First-principles data

r²SCAN predicts that NiCrSb2 (space group P63/mmc) (on the lattice of NiWSb2) has a transverse sound velocity v$_{t}$ of the polycrystalline aggregate of 2.091 km/s and a θ$_{D}$ from elastic constants of 262.8 K.

BEEF-vdW gives BiTlSeTe (space group P$\bar{6}$m2, No. 187) a calculated min. direct gap of 0.766 eV.

rVV10 gives C10H6O6 (space group C2/c) a calculated min. direct gap of 2.255 eV.

r²SCAN gives MgHg$_{4}$S$_{3}$Se$_{2}$ (space group R3m, No. 160) an E$_{form}$ of -0.5 eV/atom.

GGA-PBEsol predicts that Sc$_{2}$Pt$_{9}$Ga (space group P4/mmm, No. 123) has a cell volume per atom of 15 Å^3/atom.

LDA predicts that Li$_{2}$AuTaSe$_{2}$S$_{2}$ (space group Fmm2, No. 42) (on the lattice of Li2AgTaSe2S2) has a direction-averaged hole mass m$_{h}$ (harmonic mean) of 0.943 m_e.

PET-MAD-S 1.6 (machine-learned potential) gives CuAgAl$_{2}$Te$_{4}$ (space group Aem2, No. 39) a K$_{0}$ of 47 GPa.

PET-OMAD-S (machine-learned potential) gives strontium zirconium selenide (space group Pnma, No. 62) an E$_{form}$ of -1.6 eV/atom.

HSE gives HfMn$_{2}$Ni$_{9}$ (space group P4/mmm, No. 123) (-1.5% uniaxial strain along [100]) a magnetization M of 1.0 Bohr magnetons per atom.

r²SCAN predicts that NiAgGa$_{4}$ (space group P4/mmm, No. 123) (-3% uniaxial strain along [001]) has a density of states N(E) averaged over approximately E$_{F}$ ± 0.2 eV of 0.318 states/eV per atom and a tension-positive uniaxial stress of -1.481 GPa.

HSE predicts that copper(I) tetracyanoborate (space group P$\bar{4}$3m, No. 215) (+2% biaxial strain in the (110) plane) has a cell volume per atom of 16 Å^3/atom.

r²SCAN gives Au$_{2}$Ag$_{6}$Bi (space group Immm, No. 71) a distance from gold to the furthest atom in its first coordination sphere of 3.093 Å.

SevenNet-l3i5 (machine-learned potential) predicts that RbAg3F6 (space group Cmmm) (remark: without LO-TO splitting) has a maximum zone-center phonon frequency (no LO-TO splitting) of 372 cm⁻¹.

SCAN+rVV10 predicts that BaTaIrO$_{6}$ (space group P312, No. 149) has a magnetization M of 0.2 Bohr magnetons per atom.

SevenNet-0 (machine-learned potential) gives K$_{3}$Na$_{2}$AuO$_{2}$Te (space group P$\bar{4}$m2, No. 115) a K$_{0}$ of 24 GPa.

GGA-PBEsol predicts that K2MnBr4 (space group I4/mmm) (on the lattice of Rb2MnBr4) has a K$_{0}$ of 14 GPa.

HSE gives Rh$_{3}$Ni$_{3}$Ru$_{2}$Al$_{8}$ (space group P4/mmm, No. 123) (P4/mmm order with 67% unlike pairs) a density of states N(E) averaged over approximately E$_{F}$ ± 0.4 eV of 0.268 states/eV per atom.

SevenNet-0+D3(BJ) (machine-learned potential) gives ScY$_{6}$GaN$_{8}$ (space group P3m1, No. 156) a VRH shear modulus G of 42.31 GPa, an E$_{VRH}$ of 115.2 GPa, an elastic stiffness coefficient c$_{11}$ of 175.9 GPa, an elastic stiffness coefficient c$_{12}$ of 140.5 GPa, an elastic stiffness coefficient c$_{13}$ of 89.12 GPa and an elastic stiffness coefficient c$_{33}$ of 255.3 GPa.

r²SCAN predicts that InAlSb$_{2}$ (space group R3m, No. 160) (+2% biaxial strain in the (0001) plane, other dimensions held) has a direction-averaged hole mass m$_{h}$ (harmonic mean) of 0.096 m_e, an elastic strain energy of 9.291 meV/atom and a mean biaxial stress (tension positive) of 2.201 GPa.

HSE predicts that Y2TaNbSn2 (space group P-4m2) has an E$_{form}$ of -0.5 eV/atom.

GGA-PBEsol gives La$_{5}$KS$_{8}$ (space group I$\bar{4}$, No. 82) (remark: doubtful) a direction-averaged hole mass m$_{h}$ (harmonic mean) of 0.768 m_e.

rVV10 gives C17H13F3O5S (space group P-1) (remark: without LO-TO splitting) a maximum zone-center phonon frequency (no LO-TO splitting) of 3149 cm⁻¹.

GGA-PBEsol gives MgAlInHfO6 (space group R3) (remark: without LO-TO splitting) a maximum zone-center phonon frequency (no LO-TO splitting) of 683 cm⁻¹.

GGA-PBEsol gives TiRhCoCd (space group F$\bar{4}$3m, No. 216) a calculated density of 9.448 g/cm³, a mean nearest-neighbour distance of 2.639 Å, an a of 6.095 Å and a Cd-site bond length averaged over the 8 nearest neighbours of 2.639 Å.

r²SCAN predicts that Nb3Pt3Ge2Si (space group P-62m) (remark: doubtful: it includes the strain energy of another functional's geometry) has an E$_{form}$ of -0.6 eV/atom.

r²SCAN+SOC predicts that Sc$_{4}$SnSe$_{3}$ (space group Cmmm, No. 65) (-0.75% biaxial strain in the (010) plane) has a density of states N(E) averaged over approximately E$_{F}$ ± 0.2 eV of 0.445 states/eV per atom.

GGA-PBEsol predicts that LaSiO (space group R$\bar{3}$m, No. 166) has a calculated E$_{gap}$ of 0.5 eV.

GFN1-xTB (tight binding) gives CSi$_{5}$ (space group C222, No. 21) (+4.5% biaxial strain in the (010) plane) (remark: doubtful: the gap is so narrow that the bands may be crossed or inverted) a calculated E$_{gap}$ of 0.0 eV.

LDA predicts that CdMnS$_{2}$ (space group Cm, No. 8) (+1% biaxial strain in the (100) plane) has a calculated E$_{gap}$ of 1.0 eV. In the lab, unstrained Mn0.5Cd0.5S (alloy) shows an optical gap of 2.24 eV (powder, direct-gap plot, (αhν)^2, diffuse reflectance Tauc plot).

rev-vdW-DF2 gives LiCdBr$_{3}$ (space group C2/m, No. 12) (remark: doubtful) a direction-averaged hole mass m$_{h}$ (harmonic mean) of 0.982 m_e.

WC predicts that Ti$_{4}$ZrFe$_{5}$ (space group P4/mmm, No. 123) (at 6 GPa) has a calculated E$_{gap}$ of 0.0 eV.

GGA-PBEsol gives HfPdNiAl (space group F$\bar{4}$3m, No. 216) a density of states N(E) averaged over approximately E$_{F}$ ± 0.2 eV of 0.650 states/eV per atom, a Fermi-surface average of v$_{F}$ of 4.186 10⁵ m/s and an energy per atom referenced to the P$\bar{3}$m1 structure of 27.23 meV/atom.